Simulation summary

α-Al2O3, chlorine on the oxygen site neighboring gallium on the aluminum site (Cl_O–Ga_Al), spin-1/2 center with charge +2 and roughly C1 symmetry by DD-PBE0 on HSE06 geometries => total net spin on aluminum atoms -0.03 electrons, total net spin on chlorine atoms 0.01 electrons, total net spin on gallium atoms 0.00 electrons, total net spin on oxygen atoms 1.02 electrons
α-Ga2O3 (R-3c) with a 3.12% Al fraction on the Ga sublattice (1.3×10²¹ cm⁻³), periodic array of neutral dopants, at the undoped r2SCAN lattice, site symmetry 3 by DFT (r2SCAN) (remark: not checked against measurements) => average Al nearest-neighbor distance 1.935 Å, smallest first-neighbour distance around aluminum 1.882 Å, longest bond length around Al 1.988 Å, magnitude of the Al off-centring from the lattice site 0.06 Å, ⟨dNN⟩ of the replaced atom in the pure host 1.999 Å
step TaCl* → Ta* + Cl* on the Si-terminated TaSi2(10-12) surface with a Cl precoverage of 5.2 nm⁻², 1.53 nm² of surface per periodic cell by harmonic transition-state theory on rev-vdW-DF2 (remark: this method missed its lab check on clean surfaces' barriers; the surface itself rearranges; the barrier may be too high, as the path starts above the reactants' lowest state; the saddle has no imaginary mode on a rigid slab; the layer rearranges into a higher form than its reference, and a lower one may exist; the barrier may be too low, as DFT didn't follow the whole path) => log10 of the reverse rate coefficient in s⁻¹ per surface site at 300 °C, for unit coverages of the reacting species -4.5
one H atom on free-standing graphene with an N-substituted divacancy (4 rim atoms replaced) by RPBE-D3(0) on r2SCAN+rVV10 geometries (remark: barely checked against measurements) => adsorption energy at the most favorable site (isolated-atom reference, positive if exothermic) 3.74 eV, energy relative to ½ H2, at its deepest site -1.45 eV, change in adsorption energy from the pristine sheet to the deepest site, negative if more strongly bound -2.91 eV